{"formula": "PbC", "sg": "R3̄m, rhombohedral", "xc": "DFT-PBEsol", "calculated density [g/cm3]": 8.730, "⟨dNN⟩ [angstrom]": 1.894, "lattice constant a [angstrom]": 3.576, "c-axis length [angstrom]": 22.60, "⟨dNN⟩ (Pb site, 3-fold coordination) [angstrom]": 2.480}
{"formula": "ScSb₅O₁₂", "sg": "R3̄m, rhombohedral", "xc": "DFT-PBEsol", "calculated density [g/cm3]": 5.910, "⟨dNN⟩ [angstrom]": 2.008, "lattice constant a [angstrom]": 7.284, "c-axis length [angstrom]": 15.52, "⟨dNN⟩ (Sc site, 12-fold coordination) [angstrom]": 2.555}
{"formula": "Be₃Ga", "sg": "P6̄m2, hexagonal", "xc": "DFT-PBEsol", "calculated density [g/cm3]": 3.656, "⟨dNN⟩ [angstrom]": 2.296, "lattice constant a [angstrom]": 2.451, "c-axis length [angstrom]": 8.447, "⟨dNN⟩ (Ga site, 12-fold coordination) [angstrom]": 2.654}
{"formula": "CoAg", "sg": "P-6m2", "case": "spins alternating (10-10) planes", "xc": "DFT-PBEsol", "calculated density [g/cm3]": 10.10, "⟨dNN⟩ [angstrom]": 2.611}